Computed values

## copper magnesium gallium chloride CuMgGaCl₆ in #9
DFT (r2SCAN) results
volume: 38 Å^3/atom